Calculated properties

Crystal; Symmetry; System; Method; Workfunction [eV]
Mn2B; I4/mcm; (211) surface; DFT (PBE); 4.9